{"formula": "W on Hf's site near the interface of amorphous HfO2 on monolayer WS2", "case": "2.3 Å into the amorphous HfO2 from interface 1, at a site bonded to 6 O", "xc": "TASK", "remark": "one site in one model; shallow levels aren't counted", "stable charge across the gap of monolayer WS2 [e]": 2}